Computed values

DFT-PBEsol predicts that PbSn4Se5 (space group R-3m) has a formation enthalpy of -0.5 eV per atom.

DFT-PBEsol predicts that IrScSi3 (space group I4mm) has a formation enthalpy of -0.7 eV per atom.